DFT results

[PBE+D3(BJ)] PbSiPAs [R3m]: E_form = 0.09 eV per atom
[GFN1-xTB (tight binding)] CuPt-ordered InGaP2: min. optical phonon freq. at Γ (imag. as negative) = 53.90 cm^-1
[DFT-PBEsol] CoNi2Si6 [Immm], +2% uniaxial strain along [100]: D(E) averaged from about 0.2 eV below to about 0.2 eV above E_F = 0.160 states/eV per atom
[DFT-PBE] Hf2Cu [Fd-3m]: D(E) averaged from about 0.2 eV below to about 0.2 eV above E_F = 0.837 states/eV per atom
[DFT (LDA)] beta-InSe [P63/mmc]: shear modulus (VRH average) = 14.58 GPa, E_VRH = 37.45 GPa, elastic stiffness c11 = 70.80 GPa, elastic stiffness c12 = 23.65 GPa, elastic stiffness c13 = 13.10 GPa
[DFT-PBE] HfNbC2 [P4/mmm], +3% biaxial strain in the (001) plane (remark: without LO-TO splitting): highest phonon wavenumber at q = 0 (without LO–TO splitting) = 632 cm^-1
[LAK] PdNiGe2 [P21/m]: D(E) averaged from about 0.2 eV below to about 0.2 eV above E_F = 0.320 states/eV per atom
[DFT-PBE] LiInIr4O8 [F-43m], -1% biaxial strain in the (001) plane: D(E) averaged from about 0.4 eV below to about 0.4 eV above E_F = 0.307 states/eV per atom, E(ε) − E(0) = 1.256 meV atom⁻¹, average in-plane stress (tensile positive) = -1.487 GPa